DFT results

r²SCAN+rVV10 predicts that w-AlN:Sc with Sc at 16.7% of cation sites ((0001) film, -2% biaxial strain, one Al$_{40}$Sc$_{8}$N$_{48}$ SQS, single-domain) has an e33^clamped-ion of -0.61 C m⁻², an e33, ionic part of 2.07 C m⁻² and a clamped-ion elastic constant C33 of 450 GPa.

LDA gives polar o-ZrO$_{2}$ with 6.25% of the cations replaced by Sc and 1.56% of the O sites left vacant as compensation ((001) thin film under +2% epitaxial strain, equal biaxial, one Zr$_{30}$Sc$_{2}$O$_{63}$ SQS supercell, single-domain, Cartesian 1 along the longest lattice vector of the polar cell, 3 along +P with fluorite as the zero of polarization) (remark: not checked against measurements) a stress-form piezoelectric constant (e33) of -2.12 C m⁻², a stress-form piezoelectric constant (e31) of -1.94 C m⁻², a stress-form piezoelectric constant (e32) of -1.75 C m⁻², a stress-form piezoelectric constant (e15) of -0.38 C m⁻² and a stress-form piezoelectric constant (e24) of 0.61 C m⁻².

r²SCAN+rVV10 predicts that an inhibitor layer of bis(dimethylamino)dimethylsilane (bound by SiMe2(NMe2)2 → SiC6H17N2* + ½ H2) on bare Mo(110) (1.54 nm² cell, 0.7 molecules per nm²) has an E$_{vac}$ − E$_{F}$ of 3.46 eV.

HSE06 ΔSCF on r²SCAN geometries predicts that the metal atom (of those within 4 Å) whose 1s level changes most at interstitial H (charge +1) in amorphous indium gallium oxide with an atomic In:Ga ratio of 1:1 (remark: not checked against measurements; a learned potential made the glass; some sites include a lasting rearrangement of the glass) has a 1σ spread of the Ga 2p core-level binding-energy shift over 6 sites where that atom is Ga of 0.31 eV and a 1σ spread of the In 3d core-level binding-energy shift over 10 sites where that atom is In of 0.25 eV.

RPBE//rev-vdW-DF2 predicts that MoO(OH)* dissociation to MoO* and OH* on the silicon-terminated hexagonal MoSi$_{2}$(10$\bar{1}$1) surface (remark: this method puts whole depositions too far uphill) has a reaction energy relative to isolated adsorbed species, without coadsorbate interactions of 0.26 eV.

r²SCAN+rVV10 predicts that the reaction Ru(acac)2(CO)2 → Ru(acac)2(CO)* + CO (Ru(acac)2(CO)2 = bis(acetylacetonato)dicarbonylruthenium) at a full inhibitor layer of (dimethylamino)trimethylsilane (bound by SiMe3(NMe2) + H* → SiC3H9* + C2H7N; 2.8 per nm²) on amorphous SiO$_{2}$ with 4.1 OH/nm² (1.45 nm² supercell) (remark: not checked against measurements; one patch of a glass that a learned potential made; the separated products may be too high; the slab has a lower form) has a reaction energy between isolated reactants and isolated products of 2.16 eV.

rev-vdW-DF2 predicts that CH$_{3}$C(N)N on the (0001) surface of cobalt has a net charge of the adsorbed species by Bader analysis of -1.20 e, a work function change upon adsorption at one adsorbate per 0.85 nm² of -0.63 eV and an ω$_{max}$ of the adsorbate (harmonic) of 3044 cm⁻¹.

r²SCAN+rVV10 gives HCOOH adsorbed on bare Cu(111) (coverage 1.14 per nm², intact) a slab deformation energy of 0.05 eV, an adsorbate contribution to the deformation energy of 0.07 eV, an interaction energy (E$_{int}$) of the distorted fragments, adsorbate and surface of -0.72 eV, a ΔE$_{c}$,nl on adsorption (nonlocal dispersion term) of -0.21 eV, a zero-point vibrational energy difference upon adsorption of 0.01 eV and an ω$_{max}$ of the adsorbate (harmonic) of 3106 cm⁻¹.